{"compound": "the reaction RhH(PF3)4(g) + 1/4 O2(g) → Rh(s) + 4 PF3(g) + 1/2 H2O(g)", "method": "CCSD(T) with measured sublimation enthalpies", "ΔH_298K for the reaction [eV]": 0.63}
{"compound": "Zr monomer on Pt(100)", "method": "RPBE", "remark": "the same calculation in r2SCAN+rVV10 missed its lab check on barriers", "lowest-barrier direction's hop activation energy [eV]": 1.354, "E_a for exchange with a surface atom [eV]": 0.465}
{"compound": "a 2-atom W cluster on Si(100)-(2×1), with one OH and one H on each dimer, and every OH on the same side of the row", "system": "lowest form found, including any reaction with the surface", "method": "r2SCAN+rVV10", "remark": "this method missed its lab check; an atom lies within the surface; the lowest form lies wholly beneath the top layer; it reacts with the surface, and a lower structure may well be missing", "E/atom above the bulk metal [eV]": 3.01}
{"compound": "one Zr_N substitutional defect at 0.8 Å depth under the ε-TaN(10-11) surface with N termination", "system": "relaxed Zr position: off-site", "method": "BEEF-vdW on rescaled rev-vdW-DF2 geometries", "remark": "the same calculation in rev-vdW-DF2 missed its lab check on pure metals", "E_f(Zr_N) with μ_Zr from bulk Zr and μ_N = E(NH3, g) − 3/2 E(H2) [eV]": 1.80}